| crystal | symmetry | method | remark | total-energy difference E − E_P42/nmc [meV per atom] |
|---|---|---|---|---|
| cubic zirconium(IV) selenide | Pa3̄, cubic | r2SCAN+rVV10 | doubtful: it includes the strain energy of another functional's geometry | 9.53 |